We ran ωB97M-V/C-PCM//B3LYP-D4 on Si-Si bond cleavage in SiH2(OH)-SiF3 (a cluster model of silicon) by HF2⁻ in aqueous solution (3 added explicit waters, c(etchant) = 1 mol/L, along the associative path) (remark: this method missed its lab check; the change with temperature is unreliable) and found that its log10 of the Eyring rate per bond in s⁻¹ (80 °C, 1 mol/L of etchant) is 8.3.